Calculated properties

compound, space group, case, method, remark, result
MnFe3Ni2, P4mm, "(110) facet, film thickness 4.0 Å", DFT (PBEsol), -, density of states within about 0.2 eV of the Fermi level 1.096 states/eV per atom; spin polarisation near the Fermi level -68.40 %; largest spin moment on one atom 3.498 μB
Mo2Zn, -, "(10-10) film, about 12 Å thick ({211} on the underlying cubic axes), with Al for the outermost Mo", hybrid DFT (HSE06), -, density of states within about 0.2 eV of the Fermi level 0.248 states/eV per atom
Zr2WVC4, -, "(11-20) film, about 8 Å thick, with Nb for the outermost Zr", HSE12s, "doubtful: the cells may differ in a second way, such as a distortion that only some of them made, so their differences needn't come from the stated change", density of states within about 0.2 eV of the Fermi level 0.342 states/eV per atom
TiMn2Ga5, I4/mmm, "(100) facet, film thickness 5.7 Å", DFT (PBEsol), -, density of states within about 0.2 eV of the Fermi level 0.746 states/eV per atom; spin polarisation near the Fermi level -14.82 %; largest spin moment on one atom 3.144 μB
TiV2Mo, F-43m, -, DFT (r2SCAN), -, density of states within about 0.2 eV of the Fermi level 1.720 states/eV per atom; mean Fermi velocity 3.653 10⁵ m/s
Ag3Cu, P4/nmm, "(001) facet, film thickness 15.3 Å", vdW-DF-C09, -, density of states within about 0.2 eV of the Fermi level 0.278 states/eV per atom
Nb2Ru3Al, P4/mmm, "(110) facet, film thickness 6.6 Å", WC, doubtful, density of states within about 0.2 eV of the Fermi level 0.671 states/eV per atom
La2Mn2CGe2, C2/m, -, DFT (PBEsol), -, density of states within about 0.2 eV of the Fermi level 0.917 states/eV per atom; shear modulus (Hill average) 48.42 GPa; Young's modulus (Hill average) 123.5 GPa; Poisson's ratio (Hill average) 0.275; longitudinal speed of sound in a polycrystal 4.665 km/s; transverse speed of sound in a polycrystal 2.597 km/s
NiHfAs2, P4/nmm, "(100) facet, film thickness 9.5 Å", DFT (PBEsol), -, density of states within about 0.2 eV of the Fermi level 0.702 states/eV per atom
LuZnSn2, -, "thin (100)-oriented layer, approx. thickness 8 Å, Y instead of the outermost Lu", DFT (PBEsol), -, density of states within about 0.2 eV of the Fermi level 0.600 states/eV per atom
ScHfAg, Pnma, "(001) facet, film thickness 12.0 Å", WC, -, density of states within about 0.2 eV of the Fermi level 1.704 states/eV per atom
PdNi2, Immm, "(100) facet, film thickness 6.5 Å", DFT (r2SCAN), -, density of states within about 0.2 eV of the Fermi level 1.134 states/eV per atom; spin polarisation near the Fermi level -73.12 %; largest spin moment on one atom 0.981 μB
Y2ScZn, P4mm, "(110) surface, 12.1 Å film", DFT (PBEsol), -, density of states within about 0.2 eV of the Fermi level 1.500 states/eV per atom
ordered InAs0.5Sb0.5, P4/nmm, "(100) facet, film thickness 8.5 Å", hybrid DFT (HSE06), doubtful, density of states within about 0.2 eV of the Fermi level 0.302 states/eV per atom
Nb4Ru, C2/m, "(001) facet, film thickness 8.5 Å", HSE03+SOC, -, density of states within about 0.2 eV of the Fermi level 0.788 states/eV per atom
Zr3IrNi2Zn3, P-62m, -, DFT (r2SCAN), -, density of states within about 0.2 eV of the Fermi level 0.678 states/eV per atom
Mg6AuBi2, P-62m, "(10-10) surface, 13.2 Å film", hybrid DFT (HSE06), -, density of states within about 0.2 eV of the Fermi level 0.114 states/eV per atom
TaSn2S6, C2/m, "sheet, 1 layer", HSE06+D3(BJ), -, density of states within about 0.2 eV of the Fermi level 0.144 states/eV per atom
Ba3LaAg4, P4/mmm, "(110) facet, film thickness 13.9 Å", DFT (r2SCAN), -, density of states within about 0.2 eV of the Fermi level 0.968 states/eV per atom
TiAu, -, "(100) film, about 14 Å thick", vdW-DF, -, density of states within about 0.2 eV of the Fermi level 1.155 states/eV per atom; spin polarisation near the Fermi level 0.06 %; largest spin moment on one atom 0.966 μB
TiRu2Ni3Al4, P4mm, -, DFT (r2SCAN), -, density of states within about 0.2 eV of the Fermi level 0.513 states/eV per atom
TbNi2P2, I4/mmm, "(100) surface, 7.7 Å film", hybrid DFT (HSE06), doubtful, density of states within about 0.2 eV of the Fermi level 0.266 states/eV per atom
U2Ni3Al, P6_3/mmc, "(10-10) facet, film thickness 13.4 Å", DFT (LDA), -, density of states within about 0.2 eV of the Fermi level 2.053 states/eV per atom; spin polarisation near the Fermi level 22.90 %; largest spin moment on one atom 0.914 μB
NbIr8, I4/mmm, -, DFT (LDA), -, density of states within about 0.2 eV of the Fermi level 0.871 states/eV per atom
Sc2Pt5Zn, Pbam, "(100) facet, film thickness 11.1 Å", HSEsol, -, density of states within about 0.2 eV of the Fermi level 0.232 states/eV per atom
LaRhNiSnSb, P4/nmm, "(100) facet, film thickness 4.4 Å", SG4, -, density of states within about 0.2 eV of the Fermi level 0.656 states/eV per atom
Pt3Sn4, C2/m, "(110) facet, film thickness 8.0 Å", DFT (PBEsol), -, density of states within about 0.2 eV of the Fermi level 0.490 states/eV per atom
MnFe4PtNi2, Cm, "(010) facet, film thickness 5.4 Å", hybrid DFT (HSE06), -, density of states within about 0.2 eV of the Fermi level 0.212 states/eV per atom; spin polarisation near the Fermi level 5.42 %; largest spin moment on one atom 4.325 μB
NbW, P4/nmm, "(100) surface, 11.3 Å film", hybrid DFT (HSE06), -, density of states within about 0.2 eV of the Fermi level 0.680 states/eV per atom
BaNi3, R-3m, "(11-20) facet, film thickness 12.2 Å", DFT (r2SCAN), -, density of states within about 0.2 eV of the Fermi level 1.083 states/eV per atom
MgY4Te5, I4/m, "(001) surface, 9.1 Å film", DFT (r2SCAN), -, density of states within about 0.2 eV of the Fermi level 0.545 states/eV per atom
Rh8Co, I4/mmm, -, r²SCAN+rVV10, not the ground state, density of states within about 0.2 eV of the Fermi level 1.426 states/eV per atom; spin polarisation near the Fermi level 18.35 %; largest spin moment on one atom 2.097 μB